HSE06 hybrid DFT run on cubic Y2O3 (Ia-3), O-site C finished: distance from the C atom to its nearest neighbour, Y (charge -2) = 2.21 Å, displacement of the C atom from the lattice site (charge -2) = 0.10 Å